regular Si-O bond near the interface of SiO2 on Si0.75Ge0.25(001) strained to Si, 0.8 Å into the amorphous SiO2 from interface 1, total charge 0, reaction: Si-O + NH3 → Si-NH2 + H-O | HISS (remark: one path at one site in one model; the bonds that change differ from those named; may include a change elsewhere in the stack; not checked against measurements) | E_IS relative to neutral site + NH3(g) 0.36 eV | relative energy of the transition state (zero: separated neutral site and NH3 gas molecule) 2.96 eV | E_FS relative to neutral site + NH3(g) 2.50 eV